single O vacancy near where Al$_2$O$_3$ meets the As-terminated (001) face of In$_{0.5}$Ga$_{0.5}$As, 5.2 Å into the amorphous Al$_2$O$_3$ from interface 1, the upper (001) face of In$_{0.5}$Ga$_{0.5}$As terminated in arsenic, at a site bonded to 3 aluminum atoms by hybrid DFT (HSE06) (remark: one site in one model; one charge is only metastable; the glass itself may hold the carrier; not converged with the cell's size; a lower structure may be missing; this method missed its lab check) → transition level above valence band of In0.5Ga0.5As (+2/+1) 1.03 eV, transition level below conduction band of In0.5Ga0.5As (+2/+1) -0.51 eV, transition level above valence band of amorphous Al2O3 (+2/+1) 4.89 eV, transition level below conduction band of amorphous Al2O3 (+2/+1) 0.54 eV, transition level above valence band of In0.5Ga0.5As (+2/0) 0.92 eV, transition level below conduction band of In0.5Ga0.5As (+2/0) -0.40 eV